Crystal  Symmetry  System  Functional  Remark  Result  experiment
AcLaTl2Te3Se  No. 12  (001)-plane biaxial strain: +1%, cell clamped out of plane  r2SCAN  -  hole mass (harmonic mean over directions) 0.331 m_e; energy relative to the unstrained cell 1.606 meV/atom; mean in-plane stress, positive in tension 0.659 GPa  -
CsK2Cu3C6  No. 12  -  r2SCAN  -  hole mass (harmonic mean over directions) 1.004 m_e  -
ordered MgSe0.125Te0.875  No. 42  +1.5% isotropic strain within the (100) plane  TASK  -  hole mass (harmonic mean over directions) 0.753 m_e  -
LuInCl2Br4  No. 5  -  r²SCAN+D3(BJ)  -  hole mass (harmonic mean over directions) 1.427 m_e  -
MgBe3Se4  No. 215  +1.5% isotropic strain within the (001) plane  TASK  -  hole mass (harmonic mean over directions) 0.558 m_e  -
CsRbK2Ca4As4  I4mm  -  r2SCAN  -  hole mass (harmonic mean over directions) 1.023 m_e  -
tin(IV) fluoride  No. 15  -  rVV10  -  hole mass (harmonic mean over directions) 1.383 m_e  -
Pb2ScBiO6  No. 225  in the Ba2ScBiO6 lattice  PBEsol  doubtful  hole mass (harmonic mean over directions) 1.592 m_e  -
xenon  No. 225  -  r²SCAN+D3(BJ)  doubtful  hole mass (harmonic mean over directions) 1.520 m_e  -
Mg5HgS4Se2  No. 156  -  MGGAC  -  hole mass (harmonic mean over directions) 0.604 m_e; median energy of the optical transitions 7.636 eV  -
ZrSnPt2Se8  No. 12  -  OFR2  -  hole mass (harmonic mean over directions) 0.487 m_e  -
Cd2GeSiN4  I-4  -  r2SCAN  -  hole mass (harmonic mean over directions) 1.097 m_e  -
CaBiSe2Br  C2/m  +1.5% biaxial strain in the (001) plane  GLLB-SC  -  hole mass (harmonic mean over directions) 2.874 m_e  -
zinc oxide  No. 156  +1.2% [11-20] uniaxial strain  LDA  -  hole mass (harmonic mean over directions) 0.475 m_e  unstrained ZnO (wurtzite, P63mc): hole mass = 0.59 m_e
YMoN3  No. 40  -  r2SCAN  -  hole mass (harmonic mean over directions) 0.826 m_e; median energy of the optical transitions 5.178 eV  -
Br  Pbcm  -  rVV10  -  hole mass (harmonic mean over directions) 1.950 m_e  -
HfSiC2  P63mc  -  SCAN  -  hole mass (harmonic mean over directions) 0.484 m_e  -
niobium pentoxide  No. 2  at a pressure of 16 GPa  LDA  -  hole mass (harmonic mean over directions) 1.010 m_e  -
Pb2Hg2ZnSe5  No. 119  in the Cd2Hg2ZnSe5 lattice  PBEsol  -  hole mass (harmonic mean over directions) 1.072 m_e  -
C7H4Cl2O  No. 4  -  r²SCAN+D3(BJ)  doubtful  hole mass (harmonic mean over directions) 2.597 m_e  -
Hf2SnS4Se2  No. 156  at a pressure of 2 GPa  GLLB-SC  -  hole mass (harmonic mean over directions) 0.368 m_e  -
CuCd2GaTe4  No. 31  -  mBJ  -  hole mass (harmonic mean over directions) 0.364 m_e  -
Ag2FeGeSe4  No. 31  -  r2SCAN  not the ground state; doubtful  hole mass (harmonic mean over directions) 1.244 m_e  -
Li2MnSnS4  No. 7  -  PBEsol+U  -  hole mass (harmonic mean over directions) 0.694 m_e; largest spin moment on one atom 4.512 μB  -
Mg2HgZnS4  No. 121  sheared by +1.5% between the [100] and [001] axes  vdW-DF-cx  -  hole mass (harmonic mean over directions) 0.458 m_e  -
MgPbSnS3  No. 156  -  r2SCAN  -  hole mass (harmonic mean over directions) 0.236 m_e; shear modulus (Hill average) 32.96 GPa; Young's modulus (Hill average) 84.49 GPa; elastic constant C11 99.94 GPa; elastic constant C12 43.03 GPa  -
vanadium pentasulfide  No. 59  -  r2SCAN  -  hole mass (harmonic mean over directions) 1.071 m_e  -
baddeleyite titanium dioxide  -  +2% [010] uniaxial strain  PBEsol  -  hole mass (harmonic mean over directions) 0.975 m_e; energy relative to the unstrained cell 3.473 meV/atom; uniaxial stress, positive in tension 6.065 GPa  unstrained TiO2 (anatase, I41/amd): hole mass = 0.8 m_e
C3F5AuClN  No. 11  -  MS-B86bl  doubtful  hole mass (harmonic mean over directions) 3.454 m_e  -
alpha-SnSe  Pnma  -  GAM  -  hole mass (harmonic mean over directions) 0.314 m_e; median energy of the optical transitions 2.812 eV  hole mass = 0.15 m_e (orthorhombic, density-of-states)
C2H6Hg2O6Se2  No. 15  at a pressure of 6 GPa  r²SCAN+D3(BJ)  -  hole mass (harmonic mean over directions) 1.693 m_e  -
YScTa2O8  No. 82  in the YLuTa2O8 lattice  PBEsol  -  hole mass (harmonic mean over directions) 1.921 m_e  -